Calculated properties

Ru interstitial in a-La2O3, charge +2, mean over cells
functional: r²SCAN
remark: a learned potential made the glass
E_strain of the glass (initial state of migration): 1.66 eV